Within HSE06, YScAl₂O₆ (I4₁/a) is found to have a computed smallest valence-to-conduction band separation at the same k-point of 6.08 eV.
ScNi3H (P63/mmc) was studied in r2SCAN, where its density equals 7.14 g/cc, its signed distance to the hull of all other phases (positive above) equals 51 meV/atom, its cohesive energy per atom equals 4.41 eV/atom and its density of states at the Fermi level equals 0.08 per eV per atom.
CoAlB (Imma) (no spin) was studied in r2SCAN, where its formation energy equals -0.2 eV/atom.
Within r2SCAN, ordered Hf₀.₈Ti₀.₂C (I4/m) is found to have a formation energy of -1.0 eV/atom.
Within r²SCAN+U, FeGaAlRhO₆ (P3m1) is found to have a shear modulus G of 90 GPa and a Young's modulus of 237 GPa.
Ta₂VBi (Pm) was studied in r²SCAN+rVV10 (remark: the magnetic order is undecided), where its maximum local magnetic moment equals 0.21 Bohr magnetons, its Js equals 0.00 T, its magnitude of the spin polarization at the Fermi level equals 1 % and its energy of the lowest non-ferromagnetic order relative to the ferromagnetic state equals 1 meV per magnetic atom.
Within r2SCAN, CrAgAl₂ (P4/mmm) is found to have an average volume per atom of 15 Å³/atom.
Within r2SCAN, SrRu₂Si (Pnma) is found to have a density of 7.16 g/cc, a signed distance to the hull of all other phases (positive above) of 450 meV/atom, a cohesive energy per atom of 4.80 eV/atom and a density of states at the Fermi level of 0.55 per eV per atom.